According to HSE06 + one-dimensional multiphonon theory, Ag incorporated on the Hf sublattice (AgHf) in baddeleyite-type hafnia (net spin 0 μB at charge +1 and 1 μB at charge 0) (remark: one charge is never the lowest (negative U); the carrier changes its orbital on the way; one vibration describes it poorly; from an extrapolated curve; other routes probably dominate; such values missed their lab check badly, and real capture can be far faster) has an electron capture cross section by direct multiphonon emission at 300 K for the defect in charge state +1 of 8.4e-18 cm², an electron capture cross section by direct multiphonon emission at 150 K for the defect in charge state +1 of 1.6e-17 cm², an electron capture cross section by direct multiphonon emission at 450 K for the defect in charge state +1 of 6.1e-18 cm², an electron trapping coefficient at 300 K via direct multiphonon emission, trap charge state +1 prior to capture of 7.8e-11 cm³/s and an Ea of the electron capture cross section around 300 K, defect initially in charge state +1 of -0.02 eV.